With DFT-r2SCAN, we obtain for tetragonal Ta3Ru4Cd2 (space group I4/mmm, tetragonal) a volumetric mass density of 13.10 g cm⁻³, an E_coh of 5.99 eV per atom and an electronic DOS g(EF) of 0.34 per eV per atom. Calculations on monoclinic Al2TaV3O13 (space group C2/m, monoclinic) with DFT-r2SCAN yield a volumetric mass density of 4.53 g cm⁻³, a formation energy ΔEcp relative to the most competing phases of 60 meV per atom and an E_coh of 6.27 eV per atom. With DFT-r2SCAN, we obtain for monoclinic AgNiO2 (space group P2_1/m, monoclinic) a volumetric mass density of 7.08 g cm⁻³, a formation energy ΔEcp relative to the most competing phases of 46 meV per atom, an E_coh of 4.06 eV per atom and an electronic DOS g(EF) of 0.06 per eV per atom. With DFT-r2SCAN, we obtain for orthorhombic La3CSb (space group Pnma, orthorhombic) a volumetric mass density of 6.57 g cm⁻³, a formation energy ΔEcp relative to the most competing phases of 11 meV per atom, an E_coh of 5.15 eV per atom and an electronic DOS g(EF) of 0.40 per eV per atom.